First-principles data

Crystal	Space group	Theory	Remark	Energy of mixing from NbPd3 and NbGa3 in the I4/mmm structure [meV/atom]
orthorhombic Nb₂Ga₃Pd₃ intermetallic	C222	DFT-LDA	doubtful: it includes the strain energy of another functional's geometry	91.31